Crystal & Symmetry & Theory & Enthalpy of formation [eV/atom] \\
\hline
intermetallic YCuInGa₄ & P4/mmm, no. 123 & r2SCAN & -0.3 \\